DFT results

An H atom (neighbours Zn at 1.64 Å (which has 2 O), In at 2.01 Å (4 O); nearest O at 2.74 and 2.80 Å) at an O vacancy holding one H (charge 0; as H on metal; the missing O was bonded to 1 In and 2 Zn; nearest metals Zn at 1.5 Å, Zn at 2.2 Å, In at 2.3 Å, Ga at 3.0 Å and Zn at 3.4 Å) in a-InGaZnO$_4$ (low density, 5.53 g/cc) was studied in HSE06 on r2SCAN geometries (remark: not checked against measurements; a learned potential made the glass; it may ionize in a larger cell; this form is never the stable one in HSE06), where its one-third of the trace of the ¹H hyperfine tensor equals 128 MHz, its smallest-magnitude principal value of the ¹H hyperfine tensor equals 120 MHz, its ¹H hyperfine coupling tensor principal component (intermediate in magnitude) equals 122 MHz and its ¹H HFCC (largest-magnitude principal component) equals 141 MHz.
Within DFT-r2SCAN, an H atom (neighbours Zn at 1.71 Å (which has 3 O), Ga at 1.84 Å (3 O); nearest O at 2.47 and 2.51 Å) at an O vacancy with one H 3.0 Å away (charge 0; as H on metal; the missing O was bonded to 2 Ga and 2 Zn; the metals nearest to the vacant site are Ga at 1.9 Å, Zn at 2.1 Å, Ga at 2.1 Å, Zn at 3.2 Å and Ga at 3.2 Å) in amorphous Ga-Zn oxide (Ga:Zn = 2:1) (remark: not checked against measurements; a learned potential made the glass; this form is never the stable one in HSE06) is found to have a one-third of the trace of the ¹H hyperfine tensor of 93 MHz, a smallest-magnitude principal value of the ¹H hyperfine tensor of 88.0 MHz, a ¹H hyperfine coupling tensor principal component (intermediate in magnitude) of 90.0 MHz and a ¹H HFCC (largest-magnitude principal component) of 101 MHz.